Calculated properties

compound; space group; system; theory; result
Ra2InPaO6; Fm-3m, #225; K_Ra center; the study of a defect in HSE06 (in r²SCAN's lattice); "defect's donor level by HSE06, below the conduction-band bottom 4.99 eV; defect's acceptor level by HSE06, above the valence-band top 0.23 eV; defect's deepest level by HSE06, from the nearer band edge 0.23 eV"
rock-salt ScP; Fm-3m; -; r2SCAN meta-GGA; net moment 0.00 μB/atom
PdIn3; Cmcm; -; r2SCAN meta-GGA; energy of formation -0.34 eV/atom
Na3CrGe12Te16; R3m, #160; -; r2SCAN meta-GGA; "density 5.52 g/cm³; energy above competing phases 61 meV/atom; cohesive energy 3.01 eV/atom; states at Fermi level 0.20 per eV per atom"